Formula, Case, Theory, Remark, Shortest bond from adsorbate N to surface Ti [Å]
NH2 adsorbed on TiN(111) terminated by a complete F layer on the sites of the next N layer, 1.08 intact molecules per nm², RPBE, an idealized termination; a bond of the surface opens, 2.18